Computed values

| Crystal | Space group | Functional | Remark | Highest optical phonon frequency at Γ [1/cm] |
|---|---|---|---|---|
| MoCoSi | F$\bar{4}$3m, cubic | PET-OMat-S (machine-learned potential) | without LO-TO splitting | 317 |
| MoCo$_8$ | I4/mmm, tetragonal | DFT-PBEsol | without LO-TO splitting | 286 |
| Sr4CaZn | P4/mmm | DFT-r2SCAN | without LO-TO splitting | 125 |
| VPd$_2$Cu | P4/mmm, tetragonal | DFT-PBEsol | without LO-TO splitting | 266 |
| Ti$_2$Pd$_2$Sn | R$\bar{3}$m, rhombohedral | DFT-PBEsol | without LO-TO splitting | 224 |
| MoNi$_2$Si$_3$ | R3m, rhombohedral | DFT-PBEsol | without LO-TO splitting | 388 |
| SnWMoS$_6$ | Cm, monoclinic | rVV10 | without LO-TO splitting | 398 |
| Ba2CaB2S6 | C2/m | DFT-PBEsol | without LO-TO splitting | 840 |
| MgPt3O8 | R-3m | MACE-MPA-0+D3(BJ) (machine-learned potential) | without LO-TO splitting | 568 |
| AgCuSnTe$_3$ | P2$_1$/m, monoclinic | PET-OMat-S (machine-learned potential) | without LO-TO splitting | 189 |
| Zr$_2$TiNbN$_4$ | P$\bar{6}$m2, hexagonal | DFT-PBEsol | without LO-TO splitting | 668 |
| Pt4Au5 | I4/mmm | SevenNet-l3i5 (machine-learned potential) | without LO-TO splitting | 119 |
| Co2PdNi2 | R-3m | PET-OMat-S (machine-learned potential) | without LO-TO splitting | 271 |
| BaMg$_3$Ga$_2$ | C2/m, monoclinic | MACE-MPA-0 (machine-learned potential) | without LO-TO splitting | 249 |
| La$_3$Pt$_3$Ge | P$\bar{1}$, triclinic | MACE-MPA-0 (machine-learned potential) | without LO-TO splitting | 188 |
| HfTi5In6 | Immm | DFT-PBEsol | without LO-TO splitting | 251 |
| RuPtO$_4$ | P2$_1$/c, monoclinic | DFT-PBEsol | without LO-TO splitting | 760 |
| AgSn$_4$Sb$_5$ | I4/mmm, tetragonal | PET-OMat-S (machine-learned potential) | without LO-TO splitting | 141 |
| TaNbMo$_2$ | Cmm2, orthorhombic | DFT-PBEsol | without LO-TO splitting | 245 |
| Ge$_2$SeTe | R3m, rhombohedral | MACE-MPA-0 (machine-learned potential) | without LO-TO splitting | 174 |
| Cd$_3$ZnS$_2$Te$_2$ | P3m1, trigonal | DFT-PBEsol | without LO-TO splitting | 303 |
| Hf2NbTe6 | C2/m | rVV10 | without LO-TO splitting | 204 |
| Sc$_2$N | P6$_3$mc, hexagonal | PET-OMAD-S (machine-learned potential) | without LO-TO splitting | 499 |
| Hf$_4$CoAg | P4/mmm, tetragonal | DFT-r2SCAN | doubtful; without LO-TO splitting | 172 |